monoclinic TlCu7O4 (P2/m) was studied in PBEsol, where its formation energy equals -0.42 eV per atom.
LaInO3 (P3m1) was studied in PBE (remark: doubtful: it includes the strain energy of another functional's geometry), where its formation energy equals -2.24 eV per atom.
orthorhombic CaZn3O4 (Pmm2) was studied in PBEsol (remark: doubtful: it relaxed to a cell whose proportions differ from the given one's by over 8%), where its formation energy equals -1.81 eV per atom.
Within MACE-MPA-0 (machine-learned potential), a 2D form of SnZn3S2Se2 is found to have a formation energy of -0.41 eV per atom.
rhombohedral CdMoCl6 (R-3m) was studied in PET-OMat-S (machine-learned potential) (remark: doubtful: it includes the strain energy of another functional's geometry), where its formation energy equals -1.08 eV per atom.
MgCdZn2O4 (P3m1) was studied in PBEsol (remark: doubtful: it includes the strain energy of another functional's geometry), where its formation energy equals -1.61 eV per atom.
trigonal In3PAsSb (P3m1) was studied in MS2 (remark: doubtful: it includes the strain energy of another functional's geometry), where its formation energy equals -0.16 eV per atom.
Within LDA, hexagonal niobium(IV) selenide (P63/mmc) is found to have a formation energy of -0.92 eV per atom.
ScPb2BiO6 (Imm2) was studied in PBE, where its formation energy equals -1.60 eV per atom.
Within PBEsol, Co3PdGe4 (Pm) is found to have a formation energy of -0.34 eV per atom.
monoclinic Ta3VO10 (Pm) was studied in LDA (remark: doubtful: it includes the strain energy of another functional's geometry), where its formation energy equals -3.01 eV per atom.
monoclinic Sc2GaAlO6 (Cm) was studied in MACE-MPA-0 (machine-learned potential), where its formation energy equals -3.03 eV per atom.
A 2D form of moly disulfide was studied in PBE+rVV10L (remark: doubtful: it includes the strain energy of another functional's geometry), where its formation energy equals -0.72 eV per atom.
MgZn3O4 (I-42m) was studied in PBEsol, where its formation energy equals -1.79 eV per atom.
trigonal ZrMoSe2Te2 (P3m1) was studied in PET-OMat-S (machine-learned potential) (remark: doubtful: it includes the strain energy of another functional's geometry), where its formation energy equals -0.66 eV per atom.
Within PBE, orthorhombic Mg2ZrO4 (Imma) (remark: doubtful: it includes the strain energy of another functional's geometry) is found to have a formation energy of -3.07 eV per atom.
Within MACE-MPA-0 (machine-learned potential), trigonal ZrSiCSn (P3m1) is found to have a formation energy of 0.01 eV per atom.
Within PBEsol, orthorhombic HgMnTe2 (Pmmm) is found to have a formation energy of 0.05 eV per atom.
Fe2Pb (P63/mmc) was studied in PBEsol, where its formation energy equals 0.53 eV per atom.
Within PBEsol, hexagonal Cs3AgS (P63/mmc) is found to have a formation energy of -0.45 eV per atom.
Measurements on SiC (F-43m) find a formation enthalpy of -65.3 kJ/mol (cubic, beta, 298.15 K). Within LAK, zinc-blende carborundum (remark: doubtful: it includes the strain energy of another functional's geometry) is found to have a formation energy of -0.30 eV per atom.
AuInSn (I4mm) was studied in PBE+D3(BJ), where its formation energy equals -0.09 eV per atom.
tetragonal Hf2ZrC3 (I4/mmm) was studied in PBEsol, where its formation energy equals -1.00 eV per atom.
hexagonal ErMn6Ge6 (P6/mmm) was studied in PBE, where its formation energy equals -0.31 eV per atom.